Computed values

gaseous BHCl, name: chlorohydridoboron; binary-encounter-Bethe (BEB) theory on Hartree-Fock orbitals with an ωB97M-V threshold (remark: not checked against measurements); peak electron-impact TICS 5.52 Å²; position of the maximum in the electron ionisation cross-section 68 eV
gaseous SnCl(NH2), name: amidochlorotin; binary-encounter-Bethe (BEB) theory on Hartree-Fock orbitals with an ωB97M-V threshold (remark: not checked against measurements); peak electron-impact TICS 9.83 Å²; position of the maximum in the electron ionisation cross-section 64 eV